Simulation summary

* Mg<sub>6</sub>CoMnO<sub>8</sub> (#123): r2SCAN+U net magnetic moment 0.00 μB per atom
* Fe<sub>4</sub>SnAs<sub>12</sub> (#204): r²SCAN states at Fermi level with spin-orbit coupling 0.23 per eV per atom
* K<sub>2</sub>SeS<sub>2</sub>O<sub>6</sub> (#14): r²SCAN energy above hull 57 meV/atom, cohesive energy 4.05 eV/atom, density 2.58 g/cm³ [measured: density = 2.57 g/cm³ (X-ray diffraction)]
* SrAlAs (#62): r2SCAN+rVV10 mean Bader basin volume (Sr) 19.7 Å³, mean Bader basin volume (Al) 19.1 Å³, mean Bader basin volume (As) 39.0 Å³
* Ba<sub>8</sub>Pd<sub>3</sub>Au<sub>2</sub> (#65): r²SCAN states at Fermi level with spin-orbit coupling 0.65 per eV per atom
* Y2Cu3Ga5 (P-4m2): r²SCAN reflectance (450 nm) 48 %, reflectance (550 nm) 52 %, reflectance (633 nm) 54 %, reflectance (650 nm) 54 %
* LiTl<sub>2</sub>CrF<sub>6</sub> (#225): r2SCAN+U magnetisation 0.25 T
* BaVF<sub>6</sub> (#12): r2SCAN+U electron mass (along b) 8.6 m_e, electron mass (at 14° from the normal to the bc plane) 9.3 m_e, electron mass (at 14° from c) 17 m_e
* Pd<sub>2</sub>PtAgAu<sub>4</sub> (#123): r²SCAN interband ε2 (0.5 eV) 39, interband ε2 (0.75 eV) 24, interband ε2 (1 eV) 25, interband ε2 (1.25 eV) 22, interband ε2 (1.5 eV) 19, interband ε2 (2 eV) 14
* Gd<sub>3</sub>FeO<sub>6</sub> (#36): HSE06 theoretical least direct gap 4.45 eV
* SrBiSe<sub>2</sub>F (#129): r2SCAN+rVV10 shifted to the HSE06 gap refractive index at long wavelengths 3.68, electronic permittivity 13.6, refractive index at 589 nm 3.12, birefringence at long wavelengths 1.321, birefringence at 589 nm 0.001, onset of direct absorption at 1 per μm 1.00 eV
* GeTa3(PO4)6 (R3): r²SCAN mean Bader charge (Ge) 2.75 e, mean Bader charge (Ta) 3.05 e, mean Bader charge (P) 3.93 e, mean Bader charge (O) -1.48 e
* SrRh<sub>6</sub>Sn<sub>3</sub>Sb (#187): r²SCAN states at the Fermi level 0.35 per eV per atom
* Ta<sub>3</sub>W(PO<sub>4</sub>)<sub>6</sub> (#146): r2SCAN+U other spins edge below the valence band top 2.67 eV, other spins edge above the conduction band bottom 0.02 eV
* InTi3Se6 (R-3): r2SCAN+rVV10 electrons per atom (filled shells, In 5s) 1.8, band centre from the Fermi level (filled shells, In 5s) -3.54 eV, electrons per atom (filled shells, In 5p) 1.0, electrons per atom (filled shells, Ti 3d) 2.7, band centre from the Fermi level (filled shells, Ti 3d) -3.03 eV, electrons per atom (filled shells, Se 4p) 4.5
* LaRhCuP2 (I-4m2): r²SCAN (remark: metallic, and in good metals electrons carry most of the heat) bulk over shear modulus 1.95, longitudinal sound speed 5.35 km/s, transverse sound speed 2.95 km/s, mean sound speed 3.29 km/s, Debye temperature 384 K, minimum lattice thermal conductivity 0.96 W/(m K)